Computed values

H-covered Si(001)-2×1, reaction H* + H* → H2(g) (recombinative desorption) at the two atoms of one dimer (Si-H and Si-H), 2.36 nm² cell
functional: transition-state theory on RPBE//r2SCAN+rVV10
remark: r2SCAN+rVV10 missed its lab check on barriers
log10 of the rate constant of crossing the barrier in s⁻¹ (400 °C): -5.1
log10 of the rate constant of crossing the barrier in s⁻¹ (600 °C): -0.8
log10 of the rate constant of crossing the barrier in s⁻¹ (800 °C): 1.8
log10 of the rate constant of crossing the barrier in s⁻¹ (1000 °C): 3.7